r2SCANh predicts that CuTa3O8 (P-62m) has a mean atomic volume of 11 Å3/atom.
DFT (r2SCAN) predicts that Mo4Al3Ge5 (No. 153) (remark: the magnetic order is undecided) has a net magnetic moment μ of 0.0 μB per atom.
DFT (r2SCAN) gives the (011) surface of karrooite (MgTi2O5) (Cmcm) a surface energy of 1.1 J/m².
phonons alone in r2SCAN, at 300 K predicts that Ni4Si3P (Pm) (spin-orbit: if heavy) has a ρph(300 K) of 17.11 μΩ cm and an electron MFP at 300 K (r²SCAN, incl. SOC correction if any) of 8.0 nm.
r2SCAN+rVV10 predicts that PbLuMn2Te8 (P3m1) (remark: the magnetic order is undecided) has a highest magnetic moment on any atom of 4.33 μ_B, a μ0M of 0.00 T, a spin polarization ratio at the Fermi energy (absolute value) of 0.00 % and a FM stabilisation energy against the most favourable competing order of -1 meV per magnetic atom.
r2SCAN+rVV10 gives CdAs2 (Pna21) a mass per unit volume of 5.37 g/cm3 and an E_coh per atom of 2.59 eV atom⁻¹. When CdAs2 (tetragonal, I4122) is measured, the density is 5.64 g/cm³.
DFT (r2SCAN) gives Ge3SiO8 (C2/m) (temperature: 300) a κL along c at 300 K (r2SCAN-BTE) of 30.86 W/m-K.
G0W0@r2SCAN gives Li5Cu12Al12 (No. 217) (start: r²SCAN) an inelastic lifetime τ of 2 eV electrons in the G0W0 approximation of 10.9 fs, an electron IMFP at 2 eV (G0W0) of 6.7 nm, a G0W0 quasiparticle lifetime of holes 2 eV below the Fermi level of 10.2 fs, an inelastic mean free path (IMFP) of 2 eV holes from G₀W₀ of 2.9 nm and an electron IMFP at 5 eV (G0W0) of 1.6 nm.
DFT (r2SCAN) gives Cs2CuVTe3S (No. 2) a calculated band gap Eg of 0.9 eV.
linear response in PBEsol predicts that Li2RuSi3 (No. 194) has a dimensionless e-ph coupling constant of 1.07.
r2SCAN+rVV10 predicts that HgSbAs (R3m) has a mass per unit volume of 7.66 g/cm3, an energy above the lowest-energy combination of other phases of 75 meV/atom, an E_coh per atom of 2.13 eV atom⁻¹ and a density of states at the Fermi energy of 0.18 per eV per atom.
an optimally tuned hybrid with spin-orbit coupling predicts that CuAlSi2As4 (No. 82) has a calculated band gap Eg of 1.4 eV.
DFT (r2SCAN) predicts that Lu3Sc4MgIr8 (No. 221) has a shear modulus of elasticity of 80 GPa and an elastic modulus (E) of 207 GPa.
HSE06+D3 gives Cu2CdSnTe4 (No. 121) a mean atomic volume of 29 Å3/atom.
r2SCAN+rVV10 predicts that Ir2Te5 (No. 1) has a shear modulus of elasticity of 56 GPa and an elastic modulus (E) of 137 GPa.
r2SCAN+rVV10 gives the (210) face of Sr2GaGeO6 (No. 225) a surface energy of 1.2 J/m².